Simulation summary

According to r2SCAN meta-GGA, neutral v_{Al} in AlCa5Zn2 (Fmmm) (32-atom cell, from the pure elements) has a formation energy of 1.11 eV.

According to DFT (PBEsol), AsCu2NiS4 (I-42m) has an average DOS within approximately ±0.2 eV of the Fermi level of 0.521 states/eV per atom, a VRH shear modulus G of 26.81 GPa, an E_VRH of 72.96 GPa, a C11 of 113.3 GPa, a C12 of 74.60 GPa and a C13 of 74.74 GPa.

At the r2SCAN+D3(BJ)-ATM level, Al_{Mg} in cubic magnesium peroxide (1 in 16) shows a substitutional energy of 1.37 eV.

According to r2SCAN meta-GGA, the (0001) surface plane of AlV3Zn3 (P6_3/m) (4.3 Å film) has an average DOS within approximately ±0.2 eV of the Fermi level of 0.917 states/eV per atom.

At the DFT (PBEsol) level, Co13Ga3 (Amm2) shows a cell length a of 7.153 Å, a b lattice parameter of 6.771 Å and a lattice constant c of 7.179 Å.

At the PET-OMat-S (machine-learned potential) level, PtRu (R-3m) shows a ΔH_f of -0.01 eV atom⁻¹.

According to r2SCAN meta-GGA, neutral v_{O} (next to 1 Ir and 1 W) in IrO5W (Amm2) (28-atom cell) has an average outward breathing displacement of the defect's nearest neighbours of 0.379 Å and a largest host-atom relaxation distance of 0.864 Å.

According to DFT (PBEsol), Pb_{Sc} in Li2ScSe4Y (P2/m) (1 in 4) has a substitutional energy of 4.17 eV.

According to HSE06 hybrid DFT, tetragonal NbO3Sr has an average DOS within approximately ±0.4 eV of the Fermi level of 0.216 states/eV per atom.

According to DFT (PBEsol), MgNi4O8 (R-3m) has a cell length a of 5.644 Å and a lattice constant c of 14.59 Å.

According to mBEEF, Mo substituting for Zr (next to 6 Au and 4 Pt) in Zr2PtAu3 (P4mm) (1 in 8) has an average DOS within approximately ±0.4 eV of the Fermi level of 0.408 states/eV per atom, a spin polarization ratio near the Fermi energy of 9.73 %, a total spin moment per cell of 1.159 Bohr magnetons and a max. atomic spin moment m_s of 1.227 Bohr magnetons.

At the r2SCAN meta-GGA level, the (11-20) surface plane of sodium bisulfide (NaHS) (R3m) (19.9 Å film) shows a surface energy σ of 0.30 J/m2.